Simulation summary

At the LDA level, a Ge substitutional on Al (site 2 of 2) in Al2B3N5 (space group R3m) (sublattice concentration 1/8) (remark: doubtful) shows a M_tot per cell of 0.321 Bohr magnetons and a max. atomic spin moment ms of 0.010 Bohr magnetons.

According to PBE, a neutral Nb vacancy in ferroelectric LiNbO3 (space group R3c) (40-atom cell) has a M_tot per cell of 5 Bohr magnetons and a max. atomic spin moment ms of 0.822 Bohr magnetons.

According to PBEsol, a neutral Ga-site vacancy in ordered In0.5Ga0.5N (space group Pmc21) (calculated in a cell of 32 atoms) has a M_tot per cell of 3 Bohr magnetons and a max. atomic spin moment ms of 0.434 Bohr magnetons.

At the LAK level, a neutral Ti-site vacancy in Cd2TiSnO6 (space group R3) (calculated in a cell of 40 atoms) shows a M_tot per cell of 4 Bohr magnetons and a max. atomic spin moment ms of 0.630 Bohr magnetons.

According to PBE, a neutral Si vacancy (next to 3 Co, 4 Ir and 6 Si) in IrCoSi2 (space group P21) (32-atom cell) (remark: doubtful: the moment doesn't fit the electron count, so bands are partly filled on this k-mesh) has a M_tot per cell of 3.761 Bohr magnetons and a max. atomic spin moment ms of 0.611 Bohr magnetons.

At the r2SCAN+D3(BJ) level, a C substitutional on N (next to 4 Si) in ordered Ge0.5Si2.5N4 (space group R-3m) (sublattice concentration 1/16) (remark: doubtful) shows a M_tot per cell of 0.997 Bohr magnetons.

At the PBEsol level, Ag substituting for Zn in YZnGaO4 (space group R3m) (1 in 4) shows a M_tot per cell of 1 Bohr magnetons and a max. atomic spin moment ms of 0.386 Bohr magnetons.

According to revPBE+D3(BJ), a Zn substitutional on Al (next to 4 As) in ordered AlP0.5As0.5 (space group R3m) (sublattice concentration 1/16) (remark: doubtful: the moment doesn't fit the electron count, so bands are partly filled on this k-mesh) has a M_tot per cell of 0.551 Bohr magnetons and a max. atomic spin moment ms of 0.107 Bohr magnetons.

At the r2SCAN level, a neutral Pd vacancy in CsKPdBr4 (space group Pmmm) (28-atom cell) shows a M_tot per cell of 2 Bohr magnetons and a max. atomic spin moment ms of 0.403 Bohr magnetons.

According to PBEsol, an Al substitutional on Si (site 1 of 2) in MgSiO3 (space group Imm2) (sublattice concentration 1/6) (remark: doubtful) has a M_tot per cell of 0.003 Bohr magnetons and a max. atomic spin moment ms of 0.000 Bohr magnetons.

According to r2SCAN, neutral antisite Zr on the Pb sublattice in ordered PbZr0.5Ti0.5O3 (space group Pmm2) (calculated in a cell of 30 atoms) (remark: doubtful) has a M_tot per cell of 1.901 Bohr magnetons.

At the r2SCAN level, a Bi substitutional on Zr in ordered Hf0.5Zr0.5S2 (space group C2/m) (25% Bi doping) (remark: doubtful) shows a M_tot per cell of 0.124 Bohr magnetons and a max. atomic spin moment ms of 0.011 Bohr magnetons.

According to PBE+D3(BJ), a Ge substitutional on In in LiInBr2I2 (space group P2/m) (sublattice concentration 1/4) (remark: doubtful: the moment doesn't fit the electron count, so bands are partly filled on this k-mesh) has a M_tot per cell of 0.553 Bohr magnetons and a max. atomic spin moment ms of 0.101 Bohr magnetons.

At the PBE level, a neutral Ga-site vacancy in CoGa2O4 (space group Fd-3m) (calculated in a cell of 28 atoms) (remark: doubtful) shows a M_tot per cell of 0.015 Bohr magnetons and a max. atomic spin moment ms of 2.800 Bohr magnetons.

According to PBEsol, a Ga substitutional on Si in ordered Sn1.5Si1.5N4 (space group P-6) (sublattice concentration 1/6) (remark: doubtful: the moment doesn't fit the electron count, so bands are partly filled on this k-mesh) has a M_tot per cell of 0.891 Bohr magnetons and a max. atomic spin moment ms of 0.146 Bohr magnetons.

According to PBEsol, a neutral Mg-site vacancy (site 2 of 2) in ordered Mg0.4Cd0.2Zn0.4O (space group Cm) (calculated in a cell of 30 atoms) has a M_tot per cell of 2 Bohr magnetons and a max. atomic spin moment ms of 0.262 Bohr magnetons.

At the r2SCAN level, F substituting for O (site 2 of 4) in BaSrTi2O6 (space group Amm2) (8.33% F) (remark: doubtful: the moment doesn't fit the electron count, so bands are partly filled on this k-mesh) shows a M_tot per cell of 0.687 Bohr magnetons and a max. atomic spin moment ms of 0.180 Bohr magnetons.

According to LDA, neutral H in an interstitial position in alpha-cristobalite SiO2 (calculated in a cell of 24 atoms) has a M_tot per cell of 1 Bohr magnetons and a max. atomic spin moment ms of 0.762 Bohr magnetons.

According to PBEsol, a neutral O-site vacancy (next to 1 Ti) in orthorhombic BaTiO3 ((001)-oriented, in-plane biaxial strain of -1.6%, supercell size 30 atoms) (remark: doubtful: the moment doesn't fit the electron count, so bands are partly filled on this k-mesh) has a M_tot per cell of 1.236 Bohr magnetons and a max. atomic spin moment ms of 0.096 Bohr magnetons.

According to PBEsol, a Ga substitutional on Ge in KAlGeO4 (space group P31c) (sublattice concentration 1/6) has a M_tot per cell of 1.001 Bohr magnetons and a max. atomic spin moment ms of 0.149 Bohr magnetons.

According to r2SCAN, a neutral I vacancy in LiIO3 (space group P63) (30-atom cell) has a M_tot per cell of 1 Bohr magnetons and a max. atomic spin moment ms of 0.372 Bohr magnetons.

According to PBEsol, a neutral As interstitial in ordered In0.5Al0.5P0.5As0.5 (space group R3m) ((0001) biaxial strain ε = -1.5% (indexed on the ordered crystal's axes), 28 atoms per cell) (remark: doubtful: the moment doesn't fit the electron count, so bands are partly filled on this k-mesh) has a M_tot per cell of 0.705 Bohr magnetons and a max. atomic spin moment ms of 0.116 Bohr magnetons.

At the PBEsol level, As substituting for Te (next to 3 Cd and 1 Mg) in MgCdTe2 (space group P3m1) (1 in 18) (remark: doubtful) shows a M_tot per cell of 0.452 Bohr magnetons and a max. atomic spin moment ms of 0.066 Bohr magnetons.

At the PBEsol level, neutral antisite C on the Al sublattice in T2-MgAl2C2 (calculated in a cell of 30 atoms) (remark: doubtful: the moment doesn't fit the electron count, so bands are partly filled on this k-mesh) shows a M_tot per cell of 0.876 Bohr magnetons and a max. atomic spin moment ms of 0.161 Bohr magnetons.

At the PBEsol+D3(BJ) level, a Ga substitutional on Sn (site 1 of 2) in SnGeSiN4 (space group Pm) (sublattice concentration 1/4) (remark: doubtful) shows a M_tot per cell of 0.163 Bohr magnetons and a max. atomic spin moment ms of 0.058 Bohr magnetons.

According to PBEsol, a Pb substitutional on Ga in ordered Ga0.5Al0.5N (space group P3m1) (sublattice concentration 1/9) has a M_tot per cell of 0.926 Bohr magnetons and a max. atomic spin moment ms of 0.129 Bohr magnetons.

At the r2SCAN level, a Sb substitutional on Se in ordered SrSe0.5S0.5 (space group P4/mmm) (sublattice concentration 1/8) shows a M_tot per cell of 1 Bohr magnetons and a max. atomic spin moment ms of 0.286 Bohr magnetons.

At the r2SCAN level, a S substitutional on N (site 4 of 4) in Si2GeN4 (space group P21/m) (sublattice concentration 1/16) shows a M_tot per cell of 1 Bohr magnetons and a max. atomic spin moment ms of 0.324 Bohr magnetons.

According to PBEsol, a C substitutional on N in α-LiH2N (12.5% C doping) has a M_tot per cell of 1 Bohr magnetons.

According to PBE, a neutral O-site vacancy in LiNbO3-type TiFeO3 (calculated in a cell of 40 atoms) has a M_tot per cell of 0.016 Bohr magnetons and a max. atomic spin moment ms of 3.459 Bohr magnetons.

According to LDA, a neutral In-site vacancy (site 1 of 2) in In2Ga3AlSb6 (space group P3m1) (calculated in a cell of 36 atoms) (remark: doubtful: the moment doesn't fit the electron count, so bands are partly filled on this k-mesh) has a M_tot per cell of 0.640 Bohr magnetons and a max. atomic spin moment ms of 0.117 Bohr magnetons.

According to LDA, a neutral In-site vacancy in InAs (space group P3m1) (calculated in a cell of 36 atoms) (remark: doubtful: the moment doesn't fit the electron count, so bands are partly filled on this k-mesh) has a M_tot per cell of 0.871 Bohr magnetons and a max. atomic spin moment ms of 0.095 Bohr magnetons.